Simulation summary

Crystal, Space group, System, expt., Functional, Result
rhombohedral Ti₁₅LaO₂₄, No. 148, -, -, r²SCAN+U, density ρ 4.53 g/cm^3; E_compound − E_competing phases 41 meV atom⁻¹
monoclinic Y₃S₅, No. 11, -, -, r²SCAN+rVV10, density ρ 3.94 g/cm^3; E_compound − E_competing phases 9 meV atom⁻¹; cohesive energy Ec 5.82 eV/atom
tetragonal MnBiO₄, No. 141, -, -, r2SCAN meta-GGA, density ρ 6.50 g/cm^3; E_compound − E_competing phases 109 meV atom⁻¹; cohesive energy Ec 4.30 eV/atom
orthorhombic Ga₅NiSr₂Si, No. 47, -, -, r2SCAN meta-GGA, density ρ 5.63 g/cm^3; E_compound − E_competing phases 42 meV atom⁻¹; cohesive energy Ec 3.51 eV/atom; total density of states (TDOS) at EF 0.35 per eV per atom
cubic FeMn₃Nb₁₂, No. 202, -, -, DFT (PBEsol), density ρ 8.71 g/cm^3; E_compound − E_competing phases 82 meV atom⁻¹; total density of states (TDOS) at EF 0.89 per eV per atom
orthorhombic Ta₂MnMgSe₆, No. 44, -, -, r²SCAN+rVV10, density ρ 7.01 g/cm^3; E_compound − E_competing phases 55 meV atom⁻¹; cohesive energy Ec 4.81 eV/atom; total density of states (TDOS) at EF 0.22 per eV per atom
monoclinic RuFeO₄, No. 14, -, -, r2SCAN meta-GGA, density ρ 5.91 g/cm^3; E_compound − E_competing phases -3 meV atom⁻¹; cohesive energy Ec 5.05 eV/atom
triclinic SnSc₂SiSe₆, No. 2, -, -, r²SCAN+rVV10, density ρ 4.35 g/cm^3; E_compound − E_competing phases 16 meV atom⁻¹; cohesive energy Ec 4.51 eV/atom
Mn2WO5, P1, -, -, r²SCAN+U, density ρ 6.70 g/cm^3; E_compound − E_competing phases 48 meV atom⁻¹
trigonal SnBe₄S₄, No. 156, -, -, r²SCAN+rVV10, density ρ 3.30 g/cm^3; E_compound − E_competing phases 34 meV atom⁻¹; cohesive energy Ec 4.55 eV/atom; total density of states (TDOS) at EF 0.05 per eV per atom
rhombohedral Sr₃As₄O₁₂I₂, No. 148, -, -, r²SCAN+rVV10, density ρ 4.64 g/cm^3; cohesive energy Ec 4.61 eV/atom
monoclinic silver diphosphide, No. 14, -, density 5.01 g/cm³, r2SCAN meta-GGA, density ρ 4.96 g/cm^3; E_compound − E_competing phases 0 meV atom⁻¹; cohesive energy Ec 3.26 eV/atom
tetragonal Fe₄LaSrSi₄, No. 123, -, -, r2SCAN meta-GGA, density ρ 5.38 g/cm^3; E_compound − E_competing phases 73 meV atom⁻¹; cohesive energy Ec 4.67 eV/atom; total density of states (TDOS) at EF 0.47 per eV per atom
Y3TiO6, Cmmm, -, -, r²SCAN+U, density ρ 3.98 g/cm^3; E_compound − E_competing phases 288 meV atom⁻¹
tetragonal MnAs₂O₄, No. 135, -, -, r2SCAN meta-GGA, density ρ 4.24 g/cm^3; E_compound − E_competing phases 21 meV atom⁻¹; cohesive energy Ec 4.38 eV/atom
monoclinic Nb₂Te₅, No. 10, -, -, r²SCAN+rVV10, density ρ 6.87 g/cm^3; E_compound − E_competing phases 50 meV atom⁻¹; cohesive energy Ec 4.16 eV/atom; total density of states (TDOS) at EF 0.52 per eV per atom
monoclinic vanadium phosphorus trisulfide, No. 12, -, -, r²SCAN+rVV10, density ρ 3.07 g/cm^3; E_compound − E_competing phases -42 meV atom⁻¹; cohesive energy Ec 4.33 eV/atom
orthorhombic Zr₃As₂Se₄, No. 71, -, -, r²SCAN+D4, density ρ 6.54 g/cm^3; E_compound − E_competing phases 23 meV atom⁻¹; total density of states (TDOS) at EF 0.22 per eV per atom
cubic MnTl₂F₆, No. 216, -, -, r2SCAN meta-GGA, density ρ 6.23 g/cm^3; cohesive energy Ec 3.71 eV/atom
orthorhombic Nb₇B₂, No. 26, -, -, r2SCAN meta-GGA, density ρ 8.23 g/cm^3; E_compound − E_competing phases 25 meV atom⁻¹; cohesive energy Ec 6.75 eV/atom; total density of states (TDOS) at EF 0.77 per eV per atom
orthorhombic CdTiRbAs₂, No. 59, -, -, r2SCAN meta-GGA, density ρ 4.78 g/cm^3; E_compound − E_competing phases 84 meV atom⁻¹; cohesive energy Ec 3.11 eV/atom
tetragonal BiBa₂LiO, No. 123, -, -, r²SCAN+rVV10, density ρ 6.07 g/cm^3; E_compound − E_competing phases 137 meV atom⁻¹; cohesive energy Ec 3.97 eV/atom; total density of states (TDOS) at EF 0.01 per eV per atom
monoclinic Tc₂Ti₃ZrSr₆O₁₈, No. 12, -, -, r²SCAN+U, density ρ 5.54 g/cm^3; E_compound − E_competing phases 11 meV atom⁻¹
BaAc3Mn4O12, I4/mmm, -, -, r2SCAN meta-GGA, density ρ 8.30 g/cm^3; E_compound − E_competing phases -19 meV atom⁻¹; cohesive energy Ec 5.91 eV/atom; total density of states (TDOS) at EF 0.08 per eV per atom
monoclinic TiPb₂O₃, No. 11, no spin, -, r²SCAN+U+rVV10, density ρ 8.85 g/cm^3; total density of states (TDOS) at EF 0.101 per eV per atom
orthorhombic TaNi₂Si, No. 44, -, -, r2SCAN meta-GGA, density ρ 10.81 g/cm^3; E_compound − E_competing phases 100 meV atom⁻¹; cohesive energy Ec 6.01 eV/atom; total density of states (TDOS) at EF 0.60 per eV per atom
FeSi-type TcSi, -, -, density 7.848 g/cm³ (X-ray), revTPSS, density ρ 7.91 g/cm^3; total density of states (TDOS) at EF 0.71 per eV per atom
monoclinic RuRh₂Te₆, No. 10, -, -, r²SCAN+rVV10, density ρ 8.43 g/cm^3; E_compound − E_competing phases 9 meV atom⁻¹; cohesive energy Ec 4.16 eV/atom; total density of states (TDOS) at EF 0.28 per eV per atom
tetragonal Fe₈MnZn₃S₁₆, No. 114, -, -, r2SCAN meta-GGA, density ρ 3.45 g/cm^3; E_compound − E_competing phases 54 meV atom⁻¹; cohesive energy Ec 3.92 eV/atom
monoclinic SnTi₂O₅, No. 14, -, -, r²SCAN+rVV10, density ρ 4.45 g/cm^3; E_compound − E_competing phases 65 meV atom⁻¹; cohesive energy Ec 6.28 eV/atom
orthorhombic Fe₂Mn₂V₂Si₅, No. 72, -, -, r2SCAN meta-GGA, density ρ 5.86 g/cm^3; E_compound − E_competing phases 15 meV atom⁻¹; cohesive energy Ec 4.81 eV/atom; total density of states (TDOS) at EF 0.56 per eV per atom
triclinic CuSrC, No. 1, -, -, r2SCAN meta-GGA, density ρ 5.04 g/cm^3; E_compound − E_competing phases 41 meV atom⁻¹; cohesive energy Ec 4.52 eV/atom; total density of states (TDOS) at EF 0.20 per eV per atom